DFT results

WTi₅ (P6/mmm, hexagonal) was studied in EAM (force field), where its elastic stiffness c44 equals 24.24 GPa, its isotropic Poisson ratio (VRH) equals 0.347, its v_L (polycrystal) equals 5.434 km s⁻¹, its v_t (polycrystal) equals 2.630 km s⁻¹ and its Debye temperature (elastic) equals 336.8 K.